| Formula | Symmetry | Case | experiment | Method | Calculated bandgap [eV] |
|---|---|---|---|---|---|
| In4Te2SeS | Pm, monoclinic | two-dimensional structure, 1 layer thick | - | PBE0+D4 | 2.89 |
| Ni3Ru(100) | Pmmn, orthorhombic | 6.2 Å thick layer | - | PBEsol | 0.00 |
| Sn4Ni3Co3TeS3 | Cm, monoclinic | - | - | LDA | 0.00 |
| β-Sn3N4 | P63/m | - | Sn3N4 (γ, spinel, Fd-3m): band gap 1.6 eV (direct, approximate) | mBJ | 1.31 |
| BiSbSeTe2 | R3m, rhombohedral | two-dimensional structure, 2-layer-thick film | - | HSE06@PBE | 0.66 |
| beta-silicon nitride(0001) | - | 4.4 Å thick layer | bulk Si3N4 (amorphous): band gap 5.0 eV (approximate value) | GLLB-SC | 3.35 |
| SiSbAsO7 | P63, hexagonal | - | - | SCAN | 2.90 |
| ZnSnSe2 | R3m, rhombohedral | two-dimensional structure, 1 layer thick | - | HSE03 | 1.76 |